wurtzite-phase Al0.67Sc0.33N(0001) layer between two palladium (111) contacts held at the same potential, 8 cation layers, ordered zigzag chains of the minority cation, mismatch taken up by straining the fcc Pd, abrupt interfaces, no domain walls; RPBE on r²SCAN+rVV10 geometries (remark: the same calculation in r2SCAN+rVV10 missed its lab check; includes any change in the interface's bonding); electron barrier change ΔΦn upon polarization switching (away from the electrode minus toward it) 0.25 eV
gas-phase reaction BF3(PH3) → BF3 + PH3; ωB97M(2)//PBE0-D3(BJ) (remark: this method missed its lab check; a ligand is only loosely held); reaction enthalpy for bond cleavage at 298 K 8.5 kJ mol⁻¹
SiH4 adsorbed on bare amorphous InGaZnO4, coverage 0.86 per nm², reacted: split into SiH3 (on O) and H (on Ga), 1 Si-H bond opened; rev-vdW-DF2//r²SCAN+rVV10 (remark: not checked against measurements; one small patch, and a learned potential made the glass; other products may be lower); adsorption energy of the reacted state relative to the gas-phase molecule (negative if exothermic) -1.81 eV
pseudomorphic Os overlayer on V(100); PBEsol (remark: the same calculation in r2SCAN+rVV10 missed its lab check on wetting); formation energy per atom of monolayer 1 relative to the unstrained bulk metal (negative = wetting) -0.29 eV; ΔE per atom for adding monolayer 2 from unstrained bulk metal 1.10 eV; ΔE per atom for adding monolayer 3 from unstrained bulk metal 0.40 eV; areal energy cost of depositing the first monolayer from the bulk metal (negative if favorable) -0.53 J/m^2; binding energy per atom of the first monolayer relative to free atoms (positive = bound) 9.75 eV; burial energy per atom of the first monolayer, below the substrate's top layer -0.37 eV
Li3Tl (Fm-3m), at the r2SCAN equilibrium geometry; HSE06 + Boltzmann transport with a constant mean free path (remark: the same calculation in r2SCAN missed its lab check); normal Hall coefficient at 295 K (low field, negative for n-type conduction) 0.623 ×10⁻¹⁰ m³/C
substrate-free HfO2 film 8 cation layers thick, cut parallel to the (110) plane of the monoclinic P21/c crystal, clean film held at -3% biaxial lattice strain; r²SCAN+rVV10 (remark: not checked against measurements); layer-averaged cation Bader charge (cation layer 1 from the surface, mean of top and bottom) 2.56 e; layer-averaged cation Bader charge (cation layer 2 from the surface, mean of top and bottom) 2.62 e; layer-averaged cation Bader charge (cation layer 3 from the surface, mean of top and bottom) 2.64 e; layer-averaged cation Bader charge (cation layer 4 from the surface, mean of top and bottom) 2.64 e
MoF4 adsorbed on the Si-terminated (112) surface of tetragonal MoSi2; detailed balance with unit sticking on r²SCAN+rVV10//rev-vdW-DF2 (remark: the same calculation in rev-vdW-DF2 missed its lab check on binding energies; some starts fell apart, so it may be short-lived); log10 k_des(200 °C) in s⁻¹ -16.3; log10 k_des(300 °C) in s⁻¹ -10.3; log10 k_des(400 °C) in s⁻¹ -6.1
Si0.5Ge0.5(100)(2×1) at 1 ML H coverage (one H on each dimer atom), reaction Ge2H6 → GeH3* + GeH3* (opening one of the surface's Si-Ge bonds), 1.22 nm² surface unit cell; HSE06-D3(BJ)//r²SCAN+rVV10 (remark: r2SCAN+rVV10 missed its lab check on barriers; a lower path may exist; one random arrangement of the alloy); ETS − EIS, with the adsorbed state as initial state (IS) 2.53 eV; transition-state energy relative to the separated reactants 1.97 eV
Si(111) with one Cl on each top Si atom, etch step H(g) → H (on its neighbour Si), with none of the surface's bonds parted (the first reaction of H• near the Si-Si back bond of (*Si)3SiCl), surface unit cell of 1.15 nm²; HSE06-D3(BJ)//r²SCAN+rVV10 (remark: this method missed its lab check on barriers; another bond may react more easily; semilocal DFT tends to lower or remove radicals' barriers; the saddle may be that of another motion); forward activation barrier starting from the adsorbed reactant 0.24 eV; transition-state energy relative to the separated reactants 0.23 eV; activation energy of the reverse reaction 0.50 eV; Ea,overall (largest rise from any state to a later one) 0.24 eV
ZrO2 in the polar orthorhombic Pca2₁ phase with La on 6.25% of the cation sublattice, layered by filling adjacent cation planes ⊥ b in turn, and charge-compensating vacancies on 1.56% of O sites, σ = 0, Zr30La2O63 simulation cell, monodomain, direction 1 = longest axis, direction 3 = +P defined from the fluorite structure; LDA (remark: not checked against measurements); elastic constant C44 82 GPa; elastic constant C55 79 GPa; elastic constant C66 110 GPa
native copper oxide modeled as Cu2O(100) with 5.6 bridging OH nm⁻², H2O adsorbed on a full inhibitor layer of bis(dimethylamino)dimethylsilane (bound by SiMe2(NMe2)2 + H* → SiC4H12N* + C2H7N; 1.4 per nm²), 1.43 nm² surface unit cell; optB88-vdW//r²SCAN+rVV10 (remark: r2SCAN+rVV10 missed its lab check on layers' densities and losses); E_ads of the molecule (negative = bound) -0.59 eV
a-In–Ga–Zn–O with cation ratio In:Ga:Zn = 1:4:1, In atom (neighbours O at 2.08, 2.11, 2.17, 2.21, 2.28 and 2.47 Å; nearest metal Zn at 3.15 Å; 5.01 Å from the defect) at an O vacancy (charge +1; the missing O was bonded to 3 Ga; nearest metals Ga at 1.7 Å, Ga at 2.0 Å, Ga at 2.1 Å, Ga at 2.8 Å and Ga at 3.4 Å); HSE06 on r²SCAN geometries (remark: not checked against measurements; a learned potential made the glass; this method's Ga and In couplings were 30 to 70% too small in two measured radicals; the isotropic part lacks core polarization; this form is never the stable one in HSE06); isotropic ¹¹⁵In HFCC 157 MHz; ¹¹⁵In hyperfine interaction along the principal axis of weakest coupling 154 MHz; ¹¹⁵In hyperfine coupling tensor principal component (intermediate in magnitude) 154 MHz; largest-magnitude eigenvalue of the In-115 hyperfine matrix 163 MHz
scandium trialuminide (Al3Sc) (Pm-3m), O atoms dispersed at random in the lattice interstices, c = 2.9/100 per lattice site, no phonons, direction-averaged; r²SCAN + Kubo-Greenwood on PBEsol geometries (remark: not checked against measurements); residual electrical resistivity 42.8 micro-ohm cm; residual resistivity per unit defect concentration 15 μΩ cm per % of sites
gaseous WOF4⁺, doublet, cation of: tetrafluorooxotungsten; ωB97X-D3(BJ); lowest Hirshfeld spin population (Nα − Nβ) on one F atom -0.01; maximum Hirshfeld spin population on a single F atom 0.07
beta-Si3N4 (P63/m), C on Si's site next to a vacancy of N, charge -2, spin 1/2, on the N site with 3 Si at a mean 1.74 Å, about C1 symmetry, nucleus: N with 2 Si at 1.62 Å, 2.71 Å from the atom with the most spin; PBEsol on HSE06 geometries; isotropic hyperfine parameter A_iso of ¹⁴N 8.58 MHz; nitrogen-14 anisotropic hyperfine parameter (A∥ − a)/2 1.06 MHz; ¹⁴N NQCC 0.81 MHz; Voronoi spin population of the atom 0.028 electrons
the aqueous cleavage of the Si-N bond of Si(NH2)2(OH)-NHSiH3 (a cluster model of silicon nitride) by water (helped by F⁻), 3 further explicit waters, etchant at 1 mol/L, associative path; ωB97M-V/C-PCM//B3LYP-D4 (remark: this method missed its lab check; the change with temperature is unreliable; ωB97M-V's Si-N barriers are far below those from measured etch rates); log10 of the Eyring rate constant per bond (s⁻¹) at 80 °C and 1 M etchant -0.7
an O vacancy in amorphous In-Ga-Zn oxide (In:Ga:Zn = 1:1:4), mean over samples, Fermi level at the conduction band minimum, against ½O2; DD-PBE0 (remark: a learned potential made the glass; not checked against measurements); ΔEf of the most stable configuration among the sites, q = +2 3.01 eV; ΔEf of the most stable configuration among the sites, q = 0 2.55 eV
gaseous GeMe3(OSiH3); PBE0-D3(BJ); Ge-C bond distance, center to ligand 1.942 Å; Ge-O bond distance, center to ligand 1.794 Å; IAO atomic charge at the Ge centre 1.23 e; QTAIM charge on the central Ge 1.84 e
the aqueous cleavage of the Ga-Sb bond of GaCl2(H2O)-SbH2 (a cluster model of GaSb) by HBr, 3 further explicit waters, etchant at 1 mol/L, its parts already together, an alternative to the lowest path found, direct path with no adduct; r²SCAN-D4/SMD//B3LYP-D4 (remark: this method missed its lab check; a structure keeps a stray imaginary mode; the vibrations don't confirm a saddle; the metal has fewer neighbors than in many solids, so may react far more easily than its film; the metal may hold too few waters; ωB97M-V's barriers on metals are below measured ones); maximum Gibbs energy rise from the reactants or any minimum to a later transition state at 25 °C 68.0 kJ mol⁻¹
TiN/Al0.67Sc0.33N/TiN stack in short circuit ((0001)-oriented wurtzite film, Ti-terminated (111) electrodes), film thickness 10 cation planes, less abundant cation ordered in zigzag chains, rock-salt-structured TiN strained in-plane to match the film, atomically sharp interfaces, single-domain state; LDA on r²SCAN+rVV10 geometries (remark: not checked against measurements; the electrode is strained by up to 5.6%); out-of-plane electric field E_film (negative if opposed to the polarization P) 4.2 MV/cm
process SiF(CH2SiH3)3 + H2O → SiH3(CH3) + SiF(OH)(CH2SiH3)2 in the aqueous phase, 1 M in pure H2O, no dissociation, no explicit solvent waters; ωB97M-V/SMD//B3LYP-D4 (remark: checked against only a few measurements); Gibbs free energy change for the reaction at 25 °C -97.0 kJ mol⁻¹; Eel(products) − Eel(reactants) -81.1 kJ mol⁻¹
D023 zirconium trialuminide (I4/mmm), D0_23 structure; RPBE (remark: not checked against measurements); ρ₀λ product along a (constant mean free path approximation) 16.4 ×10⁻¹⁶ Ω m²; (ρ₀λ)_c, constant mean free path 31.5 ×10⁻¹⁶ Ω m²; directionally averaged resistivity–mean free path product, constant-λ approximation 19.6 ×10⁻¹⁶ Ω m²
amorphous form of Ga2O3, O atom (bonded to 3 Ga; 3.60 Å from the defect) at an O vacancy holding two H (charge +2; as one H on metal and a hydroxyl; the missing O was bonded to 3 Ga; nearest metals Ga at 1.8 Å, Ga at 1.8 Å, Ga at 2.6 Å, Ga at 3.1 Å and Ga at 3.5 Å); LAK on r²SCAN geometries (remark: such values missed their lab check; a learned potential made the glass); C_Q(¹⁷O) 5.62 MHz
O vacancy with 2 added F atoms near the amorphous Al2O3/amorphous SiO2 interface, z = 1.2 Å into amorphous Al2O3, with z = 0 at interface 1; HSE06 (remark: one site in one model; a nearby site is lower; a lower state of another sort isn't counted; includes a wider rearrangement of the stack; a lower structure may be missing; not checked against measurements); energy of reaction for passivation, atoms referenced to F2 molecules, Fermi energy at midgap of a-Al2O3 (negative = exothermic) -9.69 eV; passivation energy by reaction with 2 HF molecules and release of H2, negative if exothermic, Fermi level at midgap of amorphous Al2O3 -3.88 eV